Within DFT-r2SCAN, Cr1 Hf2 Ni1 in P4/mmm is found to have an interband ε2 (0.5 eV) of 51, an interband ε2 (0.75 eV) of 39, an interband ε2 (1 eV) of 32, an interband ε2 (1.25 eV) of 28, an interband ε2 (1.5 eV) of 27 and an interband ε2 (2 eV) of 18.
Within DFT-r2SCAN, Ag1 Cr1 Ti2 in P4/mmm is found to have an interband ε2 (0.5 eV) of 41, an interband ε2 (0.75 eV) of 37, an interband ε2 (1 eV) of 29, an interband ε2 (1.25 eV) of 32, an interband ε2 (1.5 eV) of 29 and an interband ε2 (2 eV) of 23.
Within DFT-r2SCAN, Au4 In1 Sc5 in P4/mmm is found to have an interband ε2 (0.5 eV) of 61, an interband ε2 (0.75 eV) of 24, an interband ε2 (1 eV) of 14, an interband ε2 (1.25 eV) of 13, an interband ε2 (1.5 eV) of 12 and an interband ε2 (2 eV) of 9.3.
Within DFT-r2SCAN, Al3 Dy2 Si2 in C2/m is found to have an interband ε2 (3 eV) of 21 and an interband ε2 (5 eV) of 8.9.
LaAgSb2 in P4/nmm was studied in r2SCAN+rVV10, where its interband ε2 (0.5 eV) equals 19, its interband ε2 (0.75 eV) equals 15, its interband ε2 (1 eV) equals 11, its interband ε2 (1.25 eV) equals 9.6, its interband ε2 (1.5 eV) equals 12 and its interband ε2 (2 eV) equals 13.
Within DFT-r2SCAN, Sc2AsSe in Pmmn is found to have an interband ε2 (0.5 eV) of 34, an interband ε2 (0.75 eV) of 6.8, an interband ε2 (1 eV) of 3.1, an interband ε2 (1.25 eV) of 2.3, an interband ε2 (1.5 eV) of 2.3 and an interband ε2 (2 eV) of 4.7.
Within DFT-r2SCAN, Ag1 La1 Pd1 in P-62m is found to have an interband ε2 (3 eV) of 12 and an interband ε2 (5 eV) of 7.1.
Ga2 Mn1 Sc6 in P-62m was studied in DFT-r2SCAN, where its interband ε2 (0.5 eV) equals 33, its interband ε2 (0.75 eV) equals 32, its interband ε2 (1 eV) equals 36, its interband ε2 (1.25 eV) equals 25, its interband ε2 (1.5 eV) equals 19 and its interband ε2 (2 eV) equals 12.
Within DFT-r2SCAN, Mg1 Mn2 Ni9 in P4/mmm is found to have an interband ε2 (0.5 eV) of 48, an interband ε2 (0.75 eV) of 46, an interband ε2 (1 eV) of 37, an interband ε2 (1.25 eV) of 34, an interband ε2 (1.5 eV) of 23 and an interband ε2 (2 eV) of 31.
Rh2Zn in Cm was studied in DFT-r2SCAN, where its interband ε2 (0.5 eV) equals 121, its interband ε2 (0.75 eV) equals 85, its interband ε2 (1 eV) equals 67, its interband ε2 (1.25 eV) equals 51, its interband ε2 (1.5 eV) equals 40 and its interband ε2 (2 eV) equals 27.
Within DFT-r2SCAN, Ca1 Pt4 Si2 in P4_2/mnm is found to have an interband ε2 (3 eV) of 11 and an interband ε2 (5 eV) of 6.3.
YNi4Sn in Cmmm was studied in DFT-r2SCAN, where its interband ε2 (0.5 eV) equals 100, its interband ε2 (0.75 eV) equals 49, its interband ε2 (1 eV) equals 38, its interband ε2 (1.25 eV) equals 30, its interband ε2 (1.5 eV) equals 23 and its interband ε2 (2 eV) equals 15.